Within rev-vdW-DF2//r2SCAN+rVV10, the ligand transfer F* + AlCl(CH3)2 → CH3* + AlFCl(CH3), which hands CH3 to a top Hf atom (originally bonded to 6 F) on a-HfOF₂ (periodic surface cell, 1.39 nm² in area) (remark: not checked against measurements; one site of one small amorphous model) is found to have a reactant adsorption energy before reaction (negative means binding) of -1.64 eV, a ΔEr from isolated reactants to desorbed products of 0.42 eV, a ΔE from separated reactants to adsorbed products, prior to desorption of -1.74 eV and a product desorption energy of 2.16 eV. The reaction O-H* + SiMe3(NEt2) → O-SiMe3* + HNEt2 (first ligand exchange) on α-cristobalite SiO2(101) with 4.9 single silanols per nm² (1.63 nm² cell) was studied in RPBE//r2SCAN+rVV10 (remark: not checked against measurements), where its reactant adsorption energy (negative if bound) equals 0.21 eV, its reaction energy after desorption of the gaseous product, relative to the separated reactants equals -0.76 eV, its energy of the adsorbed products relative to the separated reactants, before desorption equals -0.50 eV and its desorption energy of the gaseous product equals -0.26 eV. The reaction SiHCl(g) → SiHCl* (addition to dangling bonds; the Si atom bridges the two sites) at two neighbouring rebonded atoms at a step's foot (bare Si and bare Si) on H-covered Si(001)-(2×1) with rebonded SB step edges, apart from the reacting sites (slab model with a 4.73 nm² lateral cell) was studied in r2SCAN+rVV10 (remark: not checked against measurements; its electronic state is in doubt; one of the step's bonds has already formed), where its reactant adsorption energy (negative if bound) equals -2.28 eV. The etch step (*Ge)2(*GeH)GeH + HF(g) → (*Ge)(*GeH)GeHF + *GeH (HF breaking the Ge-Ge back bond) on Ge(100)-(2×1), with one H on each dimer atom (1.28 nm² cell) was studied in HSE06-D3(BJ)//r2SCAN+rVV10 (remark: not checked against measurements), where its E_ads of the reactant (negative if bound) equals -0.20 eV and its energy of the product state with respect to the non-interacting reactants equals 0.53 eV. The etch step SF6(g) → 3 F (each on 1 W) + SF3 (near the surface, with no covalent bond to it), where the SF3 is held as a cation (SF6 breaking its S-F bond) on bare W(110) (1.13 nm² cell) was studied in RPBE//r2SCAN+rVV10 (remark: not checked against measurements), where its reactant adsorption energy before reaction (negative means binding) equals 0.17 eV and its reaction energy ΔEr from the isolated reactants to the product equals -3.65 eV. Within rev-vdW-DF2//r2SCAN+rVV10, the etch step CH3F(g) → CH3 (on 1 O) + F (on 1 Ti) (CH3F breaking its C-F bond) on clean anatase TiO₂(101) (periodic surface cell, 1.16 nm² in area) (remark: not checked against measurements) is found to have a reactant adsorption energy before reaction (negative means binding) of -0.51 eV and a reaction energy ΔEr from the isolated reactants to the product of -1.14 eV. Within HSE06-D3(BJ)//r2SCAN+rVV10, the ligand transfer O* + NbF5 → O-NbF4* + F*, which hands F to a top Al atom (originally bonded to 3 O) on bare a-Al₂O₃ slab (periodic surface cell, 1.11 nm² in area) (remark: not checked against measurements; a ligand has nearly transferred in the adsorbed state; one patch of a glass that a learned potential made; other bonds change too) is found to have a reactant adsorption energy before reaction (negative means binding) of -3.04 eV. Within RPBE//r2SCAN+rVV10, the etch step *PH + HF(g) → F (on 2 In) + *PH-H (HF splitting its H-F bond) on InP(100)-(2×2), ending in P dimers with one H each (periodic surface cell, 1.39 nm² in area) (remark: not checked against measurements) is found to have a reactant adsorption energy before reaction (negative means binding) of -0.15 eV and a reaction energy ΔEr from the isolated reactants to the product of -0.26 eV. Within HSE06-D3(BJ)//r2SCAN+rVV10, the etch step (*N)2GeF2 + HCl(g) → (*N)GeClF2 + *NH (HCl breaking the Ge-N back bond; once the site has reacted with 1 HF; Ge in place of the reacting Si atom; the site also has a dative bond to *NH2) on NH₂/NH-terminated β-Si₃N₄(0001) (6.0 NH₂/nm², 6.0 NH/nm²) (simulation box with 1.50 nm² in-plane area) (remark: not checked against measurements; a lower adsorbed state, with the proton already passed, may exist; a proton is already shared or passed in the adsorbed state) is found to have an E_ads of the reactant (negative if bound) of -0.56 eV. The reaction N2H4(g) + H* → N2H3* + H2(g) (exchange with a surface group; the molecule's H atom bonds to the surface group's H atom, and the rest of the molecule stays on the surface) at a surface Ga atom on otherwise unpassivated GaN(10-10) surface (slab model with a 1.32 nm² lateral cell) was studied in HSE06-D3(BJ)//r2SCAN+rVV10 (remark: not checked against measurements), where its reactant adsorption energy (negative if bound) equals -2.13 eV, its reaction energy after desorption of the gaseous product, relative to the separated reactants equals -1.11 eV, its energy of the adsorbed products relative to the separated reactants, before desorption equals -1.28 eV and its desorption energy of the gaseous product equals 0.18 eV. The reaction MoO2Cl2 → MoO2Cl* + Cl* (dissociative adsorption) on clean nickel (111) surface (slab model with a 0.83 nm² lateral cell) was studied in r2SCAN+rVV10 (remark: not checked against measurements; a more strongly bound state lies off this path), where its reactant adsorption energy (negative if bound) equals -2.29 eV. The reaction B(C2H5)3(g) → B(C2H5)2* + C2H5* (dissociative adsorption; B(C2H5)2 goes to the N atom and C2H5 to the In atom) at two bonded surface atoms (bare In and bare N) on clean InN(10-10) (1.61 nm² cell) was studied in rev-vdW-DF2//r2SCAN+rVV10 (remark: not checked against measurements), where its reactant adsorption energy (negative if bound) equals -1.58 eV and its overall reaction energy, from the separated reactants to the product equals -2.59 eV.